NiCoB$_{2}$ (space group Pmn2$_{1}$, No. 31), ion: Co, by: vacancy by the learned potential PET-MAD (on structures that it relaxed and DFT didn't) => migration barrier for Co by vacancies, by a learned potential 2.11 eV